We ran DD-PBE0 on HSE06 geometries on a Ti interstitial defect (Ti(i)) in diamond cubic silicon (charge +2, spin 1, about C3v symmetry, nucleus: Si with 4 Si at 2.36 to 2.47 Å and 1 Ti at 2.74 Å, 2.74 Å from the atom with the most spin, mean of 3 alike) (remark: the isotropic part lacks core polarization) and found that its isotropic hyperfine constant a(²⁹Si) is 4.10 MHz and its silicon-29 dipolar hyperfine coupling constant (A∥ − A_iso)/2 is -1.62 MHz.